DFT results

RhInCu2 (Pmm2) by optB88-vdW => density of states within about 0.2 eV of the Fermi level 0.453 states/eV per atom
LiMgLa$_2$Ru$_2$Si$_4$ (C222) by GGA-PBEsol => density of states within about 0.2 eV of the Fermi level 0.746 states/eV per atom
WRe$_2$S$_2$Se$_4$ (P3m1) by rev-vdW-DF2 => density of states within about 0.2 eV of the Fermi level 0.532 states/eV per atom
NpPd$_2$Ge$_2$ (neptunium palladium germanide) (I4/mmm) by HISS (remark: doubtful: it relaxed to a cell whose proportions differ from the given one's by over 8%) => density of states within about 0.2 eV of the Fermi level 0.371 states/eV per atom, spin polarisation near the Fermi level -12.44 %, largest spin moment on one atom 3.939 μB
germanium phosphide (R-3m) by DFT-LDA => density of states within about 0.2 eV of the Fermi level 0.084 states/eV per atom
Ni$_6$ZnIn intermetallic (P-6m2), alternating spin-up and spin-down (0001) planes by optPBE-vdW => density of states within about 0.2 eV of the Fermi level 1.627 states/eV per atom, largest spin moment on one atom 0.000 μB
YAgCuZn intermetallic (F-43m) by HSE => density of states within about 0.2 eV of the Fermi level 0.557 states/eV per atom, mean Fermi velocity 6.406 10⁵ m/s
AsTe (Fm-3m), +1% uniaxial strain along [001] by HSE => density of states within about 0.2 eV of the Fermi level 0.472 states/eV per atom, mean Fermi velocity 16.30 10⁵ m/s, energy relative to the unstrained cell 0.828 meV/atom, uniaxial stress, positive in tension 1.302 GPa
ZrRu5Si4 (P4/mmm), +2.25% shear strain between [001] and [100] by r²SCAN => density of states within about 0.2 eV of the Fermi level 0.362 states/eV per atom, energy relative to the unstrained cell 0.467 meV/atom, shear stress 0.717 GPa
Zr4AsSe5 (C2/m), +1.2% biaxial strain in the (001) plane by DFT-LDA => density of states within about 0.2 eV of the Fermi level 0.430 states/eV per atom
Ba$_2$CoOsO$_6$ (barium cobalt osmium oxide) (Fm-3m) by BEEF-vdW (remark: not the ground state) => density of states within about 0.2 eV of the Fermi level 0.941 states/eV per atom, spin polarisation near the Fermi level 18.08 %, largest spin moment on one atom 2.579 μB
Pt$_4$Cu$_3$Al intermetallic (I4/mmm), under biaxial strain of +2% in the (001) plane by r2SCAN+rVV10 => density of states within about 0.2 eV of the Fermi level 0.344 states/eV per atom
Zr2Ti2Zn (Cmmm) by r2SCAN+SOC => density of states within about 0.2 eV of the Fermi level 1.150 states/eV per atom
CmO$_2$ (Fm-3m), under biaxial strain of -1.5% in the (111) plane by PBEsol+U (remark: doubtful) => density of states within about 0.2 eV of the Fermi level 0.545 states/eV per atom, mean Fermi velocity 2.171 10⁵ m/s, spin polarisation near the Fermi level 100 %
ZrAg$_3$ intermetallic (Pm-3m) by GGA-PBEsol => density of states within about 0.2 eV of the Fermi level 1.448 states/eV per atom, mean Fermi velocity 2.578 10⁵ m/s
Ti$_2$HfS$_4$Se$_2$ (Cm) by DFT-LDA => density of states within about 0.2 eV of the Fermi level 0.159 states/eV per atom
VNi5 (C2/m) by vdW-DF-cx => density of states within about 0.2 eV of the Fermi level 1.039 states/eV per atom
TaAg$_8$ intermetallic (I4/mmm) by DFT-LDA => density of states within about 0.2 eV of the Fermi level 0.406 states/eV per atom
CuIn5 (Cmmm) by GGA-PBEsol (remark: doubtful: the k-mesh, or the interpolation on it, may be too coarse) => density of states within about 0.2 eV of the Fermi level 0.466 states/eV per atom
Re$_7$Fe intermetallic (Fm-3m) by HSE => density of states within about 0.2 eV of the Fermi level 0.537 states/eV per atom, spin polarisation near the Fermi level -4.89 %, largest spin moment on one atom 2.890 μB
Pb$_2$CaNSb (P4/mmm) by PBEsol+SOC => density of states within about 0.2 eV of the Fermi level 0.367 states/eV per atom
Co$_2$Ni$_3$Al$_3$ intermetallic (Amm2), external pressure of 2.5 GPa by GGA-PBEsol => density of states within about 0.2 eV of the Fermi level 0.680 states/eV per atom, spin polarisation near the Fermi level -51.78 %, largest spin moment on one atom 0.727 μB
TaPt$_5$ intermetallic (C2/m) by GGA-PBEsol => density of states within about 0.2 eV of the Fermi level 0.664 states/eV per atom, shear modulus (Hill average) 107.2 GPa, Young's modulus (Hill average) 285.8 GPa, Poisson's ratio (Hill average) 0.334, longitudinal speed of sound in a polycrystal 4.526 km/s, transverse speed of sound in a polycrystal 2.261 km/s
Mg$_3$Cu$_4$Sn intermetallic (I4/mmm), cell parameters taken from Mg$_3$Cu$_4$Al by GGA-PBEsol => density of states within about 0.2 eV of the Fermi level 0.257 states/eV per atom